Computed values

PBEsol ΔSCF on r2SCAN+rVV10 geometries gives a Cl atom (bonded to 2 Hf of the surface) of reacted SOCl2 (split into ClOS (on Hf and O) and Cl (on Hf)) on clean monoclinic HfO2(-111) surface (coverage 0.76 per nm²) (remark: its lab check passed, but had no case like this; other products may be lower) a Cl 2p3/2 BE (vs. E_vac of the adsorbate-free surface, one-point calibration to experiment) of 203.66 eV.

HSE06 ΔSCF on r2SCAN+rVV10 geometries predicts that a Cl atom (bonded to Ta, and to Zr of the surface) of intact adsorbed TaCl5 on surface-hydroxylated m-ZrO2(-111) (4.5 OH_br/nm²) (coverage 0.75 per nm²) (remark: its lab check passed, but had no case like this; a bond of the surface opens) has a Cl 2p3/2 BE (vs. E_vac of the adsorbate-free surface, one-point calibration to experiment) of 203.45 eV.

HSE06 ΔSCF on r2SCAN+rVV10 geometries predicts that a Cl atom (bonded to C of the surface) of reacted BCl3 (split into BCl2 (on O) and CH3Cl (with CH3 from the slab, with no bond to the surface)) on low-cristobalite SiO2(101) covered with OCH3 at an areal density of 4.9 nm⁻² (coverage 0.61 per nm²) (remark: its lab check passed, but had no case like this; other products may be lower) has a Cl 2p3/2 BE (vs. E_vac of the adsorbate-free surface, one-point calibration to experiment) of 204.66 eV.

RPBE ΔSCF on r2SCAN+rVV10 geometries predicts that a Cl atom (in Cl3Hf; bonded to Hf, and to W of the surface) of reacted HfCl4 (split into Cl3Hf (on O and W) and Cl (on W)) on W(110)-(2×1)-O (θ = 1/2, 3-fold hollow sites) (coverage 0.88 per nm²) (remark: its lab check passed, but had no case like this; other products may be lower) has a Cl 2p3/2 BE (vs. EF, one-point calibration to experiment) of 199.05 eV.

HSE06 ΔSCF on r2SCAN+rVV10 geometries predicts that a Cl atom (bonded to Al; Cl-Al 2.12 Å; one of 2 alike) of intact adsorbed AlCl3 on Si(100)-(2×1), with one F on each dimer atom (coverage 0.85 per nm²) (remark: its lab check passed, but had no case like this; at best metastable, as a reacted form is lower) has a Cl 2p3/2 BE (vs. E_vac of the adsorbate-free surface, one-point calibration to experiment) of 204.96 eV.